Simulation summary

[r²SCAN] Ca3Mg6Ge2Si3(11-23) slab (P63/m, #176): specific surface energy = 0.91 J/m²
[r²SCAN] Tl2Ta3NbO11 (C2/c), (11-1) surface: specific surface energy = 0.79 J/m²
[r2SCAN+rVV10] CsTl3Sn4S6 (P-1), (210) surface: specific surface energy = 0.33 J/m²
[r2SCAN+rVV10] GeTe2 (I-42d), (103) surface: specific surface energy = 0.42 J/m²
[r²SCAN] magnesium zinc oxide MgZn2O3 (Imm2, #44), (132) surface: specific surface energy = 1.28 J/m²
[r²SCAN] ErGa3 (Pm-3m), (211) surface: specific surface energy = 0.81 J/m²
[r²SCAN] zinc scandium hafnium nitride ZnSc8Hf6N15 (C2/m, #12), (10-2) surface: specific surface energy = 1.50 J/m²
[r2SCAN+rVV10] lithium telluride Li2Te (P63/mmc, #194), (11-21) surface: specific surface energy = 0.33 J/m²
[r²SCAN] VPt3 (P63/mmc), (20-21) surface: specific surface energy = 2.08 J/m²
[r²SCAN] magnesium silver antimonide Mg5Ag2Sb4 (P-42m, #111), (001) surface: specific surface energy = 0.49 J/m²
[r²SCAN] Zr-Zn compound Zr5Zn4 (I4/mmm, #139), (100) surface: specific surface energy = 1.94 J/m²
[GGA-PBEsol] Pd-Ag-Hg compound Pd2AgHg (I4/mmm, #139), (100) surface: specific surface energy = 1.29 J/m²
[r²SCAN] molybdenum technetium silicide MoTc4Si3 (C2/m, #12), (11-2) surface: specific surface energy = 2.31 J/m²
[r²SCAN] Mo2CrB6P12(11-23) slab (P-62m, #189), non-spin-polarized (remark: may be polar): specific surface energy = 1.78 J/m²
[r²SCAN] lanthanum gallium titanium oxide La8Ga2Ti2O19 (Pm, #6), (110) surface: specific surface energy = 0.79 J/m²
[r²SCAN] Mn2GeTe4 olivine(100) slab: specific surface energy = 0.18 J/m²